First-principles data

According to revTPSS, MoTiN2 (P-3m1) has a near-Fermi-level density of states (DOS, window half-width ≈ 0.2 eV) of 0.273 states/eV per atom and a mean carrier speed at the Fermi energy of 3.628 10⁵ m/s.
According to r2SCAN, La5Sn3 (P63/mcm) has a near-Fermi-level density of states (DOS, window half-width ≈ 0.4 eV) of 0.893 states/eV per atom.
According to PBEsol, Ni4GeSi (P-6m2) (at 2.5 GPa) has a volume per atom of 10.9 Å3/atom.
According to PBEsol, CsCdBr3 (P63/mmc) (+0.5% uniaxial strain along [0001]) has a me* of 0.31 m₀.
According to PET-OMat-S+D3(BJ) (machine-learned potential), Hg2SSe (Pmc21) (remark: without LO-TO splitting) has a highest phonon wavenumber at q = 0 (without LO–TO splitting) of 254 cm-1.
According to PBE+D3(BJ), W2SSe3 (P-3m1) (P-3m1 order with 5% unlike pairs) has a mass density of 9.187 g/cm^3, a nearest-neighbor distance averaged over all atoms of 2.493 Å, a lattice constant a of 3.245 Å and a lattice constant c of 25.24 Å.
According to PBEsol+D3(BJ), wurtzite ZnS (P63mc) has a computed electronic band gap of 1.93 eV. As measured, ZnS (P63mc) has a band gap of 3.91 eV (2H, 2 K, gap at Gamma).
According to GW (G0W0@PBE), ScCu2GaO4 (P-3m1) has a computed Eg (direct) of 2.825 eV.
According to PBE+D4, CaNa2H2Cl2 (P4/mmm) has a directionally averaged hole effective mass (harmonic mean) of 1.208 m₀.
According to PBE, VBN2 (P-6m2) (remark: not the ground state) has a density of states at the Fermi energy of 0.372 states/eV per atom, a mean carrier speed at the Fermi energy of 2.892 10⁵ m/s, a spin polarisation in the vicinity of the Fermi level of 62.02 % and a maximum atom-resolved spin moment of 1.844 Bohr magnetons.
According to PBEsol, cubic VC has a bulk modulus K of 330 GPa.
According to PBEsol, Al4NiCo2Ir (P4/mmm) has a net magnetic moment μ of 0.09 μB/atom.